Computed values

crystal, space group, case, theory, remark, maximum zone-center phonon frequency (no LO-TO splitting) [1/cm]
CoAl3, "Pm-3m, no. 221", uniaxial [111] strain of -1.5%, DFT-r2SCAN, without LO-TO splitting, 434